With DFT-LDA, we obtain for hexagonal beryllium (space group P6_3/mmc) a density of states within about 0.2 eV of the Fermi level of 0.058 states/eV per atom, a Drude plasma energy (mean over directions) of 5.652 eV, a Drude plasma energy (in the basal plane) of 6.046 eV, a Drude plasma energy (along c) of 4.766 eV, a resistivity times mean free path, ρλ (mean over directions) of 19.29 10⁻¹⁶ Ω m² and a resistivity times mean free path, ρλ (in the basal plane) of 17.23 10⁻¹⁶ Ω m². Calculations on MgSiSb2 (space group P3m1) with r2SCAN+D3(BJ) yield a density of states within about 0.2 eV of the Fermi level of 0.328 states/eV per atom and a mean Fermi velocity of 3.376 10⁵ m/s. With r2SCAN meta-GGA, we obtain for cubic perovskite barium ruthenate (space group Pm-3m) (pressurized to 4 GPa) a density of states within about 0.2 eV of the Fermi level of 0.248 states/eV per atom, a spin polarisation near the Fermi level of -54.43 % and a largest spin moment on one atom of 1.258 μB. Calculations on BiSe (space group Fm-3m) with DFT (PBEsol) yield a density of states within about 0.2 eV of the Fermi level of 0.713 states/eV per atom and a mean Fermi velocity of 9.902 10⁵ m/s. Calculations on VNbSe4 (space group Cmmm) (-1% biaxial strain in the (001) plane) with DFT-LDA yield a density of states within about 0.2 eV of the Fermi level of 0.762 states/eV per atom and a largest spin moment on one atom of 0.000 μB. Calculations on monoclinic TiPt2NiSi4 (space group Pm) (under uniaxial strain of +0.75% in the [010] direction) with DFT (PBE) yield a density of states within about 0.2 eV of the Fermi level of 0.567 states/eV per atom, an energy relative to the unstrained cell of 0.277 meV/atom and a uniaxial stress, positive in tension of 0.759 GPa. With DFT-LDA, we obtain for In2GaNAs2 (space group P3m1) (at 4.5 GPa) a density of states within about 0.2 eV of the Fermi level of 0.179 states/eV per atom. Calculations on hexagonal MnVS4 (space group P-6m2) with PBE+D3(BJ) yield a density of states within about 0.2 eV of the Fermi level of 0.647 states/eV per atom, a spin polarisation near the Fermi level of 22.62 % and a largest spin moment on one atom of 1.126 μB. Calculations on rhombohedral PbSnS3 (space group R3m) (biaxially strained by +2.4% in the (0001) plane) with rev-vdW-DF2 (remark: doubtful: the average over energy may be far from the value at the Fermi level itself, and can even change the other way) yield a density of states within about 0.2 eV of the Fermi level of 0.175 states/eV per atom. Calculations on orthorhombic BiCu2Sn (space group Pmmn) with DFT-LDA yield a density of states within about 0.2 eV of the Fermi level of 0.387 states/eV per atom. Calculations on hexagonal Au3Ag3Sn2 (space group P-6m2) (using the Au3Cu3Sn2 cell parameters) with DFT (PBE) yield a density of states within about 0.2 eV of the Fermi level of 0.253 states/eV per atom. With DFT (PBEsol), we obtain for B11 TiAg (space group P4/nmm) (-0.8% biaxial strain in the (110) plane) a density of states within about 0.2 eV of the Fermi level of 0.437 states/eV per atom, a mean Fermi velocity of 3.980 10⁵ m/s, an energy relative to the unstrained cell of 0.989 meV/atom and a mean in-plane stress, positive in tension of -1.060 GPa. With SCAN, we obtain for PtNi2Si6 (space group P-3m1) a density of states within about 0.2 eV of the Fermi level of 0.262 states/eV per atom. Calculations on orthorhombic Hf2Nb3 (space group Fmmm) (+1.5% equibiaxial strain in (100), other strain components zero) with DFT (PBE) yield a density of states within about 0.2 eV of the Fermi level of 1.613 states/eV per atom, an energy relative to the unstrained cell of 6.402 meV/atom and a mean in-plane stress, positive in tension of 3.961 GPa. Calculations on monoclinic Au3CuSn4 (space group C2/m) (biaxially strained by -2% in the (001) plane) with optB88-vdW yield a density of states within about 0.2 eV of the Fermi level of 0.358 states/eV per atom, an energy relative to the unstrained cell of 5.199 meV/atom and a mean in-plane stress, positive in tension of -1.856 GPa. Calculations on hexagonal SbBN2 (space group P-6m2) with DFT-LDA yield a density of states within about 0.2 eV of the Fermi level of 0.534 states/eV per atom and a mean Fermi velocity of 5.172 10⁵ m/s. With PW91, we obtain for HfNi5 (space group F-43m) (at 10 GPa) a density of states within about 0.2 eV of the Fermi level of 1.081 states/eV per atom, a spin polarisation near the Fermi level of -17.44 % and a largest spin moment on one atom of 0.209 μB. Calculations on tetragonal SnZnTe2 (space group P4mm) with LDA (VWN) yield a density of states within about 0.2 eV of the Fermi level of 0.411 states/eV per atom and a mean Fermi velocity of 5.957 10⁵ m/s. With DFT (PBEsol), we obtain for hexagonal close-packed niobium a density of states within about 0.2 eV of the Fermi level of 1.355 states/eV per atom. Calculations on rhombohedral Nb2Co3Ag (space group R-3m) with MS2 yield a density of states within about 0.2 eV of the Fermi level of 1.018 states/eV per atom, a spin polarisation near the Fermi level of 12.87 % and a largest spin moment on one atom of 1.533 μB. Calculations on TiTaSiGe (space group Pmmm) (+2% uniaxial strain along [100]) with AM05 yield a density of states within about 0.2 eV of the Fermi level of 0.503 states/eV per atom. With DFT (PBE), we obtain for tetragonal Zn3SeTe2 (space group I4/mmm) a density of states within about 0.2 eV of the Fermi level of 0.398 states/eV per atom. Calculations on tetragonal magnesium gallate (space group I4/mmm) with r2SCAN+rVV10 (remark: doubtful) yield a density of states within about 0.2 eV of the Fermi level of 0.132 states/eV per atom. With r2SCAN meta-GGA, we obtain for rhombohedral Zr2Nb2CrC5 (space group R-3m) (remark: doubtful) a density of states within about 0.2 eV of the Fermi level of 0.593 states/eV per atom. Calculations on Pb2NiN2 (space group I4/mmm) (at 12 GPa) with vdW-DF2 yield a density of states within about 0.2 eV of the Fermi level of 0.757 states/eV per atom. Calculations on rhombohedral ZrTi3N4 (space group R-3m) with DFT (PBEsol) yield a density of states within about 0.2 eV of the Fermi level of 0.390 states/eV per atom. Calculations on tetragonal CoNiSi4 (space group P4/mmm) (biaxially strained by -2.4% in the (001) plane) with DFT (PBE) yield a density of states within about 0.2 eV of the Fermi level of 0.178 states/eV per atom, an energy relative to the unstrained cell of 10.53 meV/atom and a mean in-plane stress, positive in tension of -5.361 GPa. Calculations on CoIrSi4 (space group P4/mmm) with DFT-LDA yield a density of states within about 0.2 eV of the Fermi level of 0.351 states/eV per atom. With WC, we obtain for rhombohedral InGaNSb (space group R3m) a density of states within about 0.2 eV of the Fermi level of 0.211 states/eV per atom. Calculations on trigonal CoPt3Ni2Si3 (space group P3m1) with DFT (PBEsol) yield a density of states within about 0.2 eV of the Fermi level of 0.453 states/eV per atom. With r2SCAN meta-GGA, we obtain for Cu3Au-type Pt3Sn (pressurized to 6 GPa) a density of states within about 0.2 eV of the Fermi level of 0.276 states/eV per atom, a mean Fermi velocity of 3.347 10⁵ m/s and a melting point of 1594 K. Measurements on Pt3Sn (Pm-3m) at ambient pressure find a melting point of 1406 °C, or 1679 K (approximate, congruent, thermal analysis). Calculations on monoclinic CoNiGeSi (space group P2_1) with TPSS yield a density of states within about 0.2 eV of the Fermi level of 0.435 states/eV per atom.